Simulation summary

| formula | symmetry | system | functional | ΔEf [eV per atom] |
|---|---|---|---|---|
| Ca2InN | Cmcm, #63 | - | PBEsol | -0.76 |
| Fe13Pt3 | Amm2, #38 | - | r2SCAN | -0.14 |
| AlSiCN | P3m1, #156 | - | r2SCAN | -0.93 |
| Y31WAg32 | Im-3m, #229 | - | r2SCAN | -0.27 |
| ordered Bi2Hg0.25Cd1.75Se5 | P3m1, #156 | spin polarisation off | r2SCAN+rVV10 | -0.52 |
| BaCdAsF | P4/nmm, #129 | - | HSE06+D3 | -2.06 |
| CrMn4Co10Si5 | R-3m, #166 | - | r2SCAN | -0.46 |
| Cu2SiTe3 | Cc, #9 | - | r2SCAN | -0.11 |